Computed values

formula	space group	method	remark	alloy formation enthalpy from the Fm-3m parent compounds Rb2O and Cs2O [meV atom⁻¹]
Cs3RbO2	Pn-3m, #224	GGA-PBEsol	doubtful: the cell and its end members may not have kept one structure	7.647